## Ge3O6Sn in R3, #146
DFT-LDA results
max. Γ phonon freq. (computed cell): 644.8 cm⁻¹
energy of mixing ΔE_mix (reference states: Sn2O3 and Ge2O3, both in space group R-3): 73.81 meV atom⁻¹

## PtCo3Ge2 (platinum cobalt germanide) in P4mm, #99
MACE-MPA-0 (machine-learned potential) results
max. Γ phonon freq. (computed cell): 306.0 cm⁻¹

## LaZrNO2 in I212121
DFT (PBEsol) results
max. Γ phonon freq. (computed cell): 805.2 cm⁻¹

## antimony selenoiodide in C2/m, #12
rVV10 results
max. Γ phonon freq. (computed cell): 188.0 cm⁻¹

## NbVBr6 in I4/mmm
HSE06 hybrid DFT results
max. Γ phonon freq. (computed cell): 241.0 cm⁻¹
largest single-site spin moment (m_max): 2.685 μ_B

## indium(III) arsenide in Cmc21, #36
PET-OMat-S (machine-learned potential) results
max. Γ phonon freq. (computed cell): 199.1 cm⁻¹

## tin carbide in P42/mnm, #136
r²SCAN+D3(BJ) results
max. Γ phonon freq. (computed cell): 703.4 cm⁻¹

## NaLiSnO3 (sodium lithium tin oxide) in C2, #5
r2SCAN meta-GGA results
max. Γ phonon freq. (computed cell): 701.3 cm⁻¹

## Mg4BiSbN6 in Cm
r2SCAN meta-GGA results
max. Γ phonon freq. (computed cell): 717.0 cm⁻¹
energy of mixing ΔE_mix (reference states: Mg2SbN3 and Mg2BiN3, both in space group Cmc21): 2.333 meV atom⁻¹

## double perovskite Ba2O6SbSc
PBE0-1/3 results
max. Γ phonon freq. (computed cell): 784.3 cm⁻¹

## Cl2F4SrZn2 in Cm, #8
DFT (PBEsol) results
max. Γ phonon freq. (computed cell): 417.2 cm⁻¹

## Mg2NbN3 (magnesium niobium nitride) in C2/c, #15
PET-OMAD-S (machine-learned potential) results
max. Γ phonon freq. (computed cell): 767.5 cm⁻¹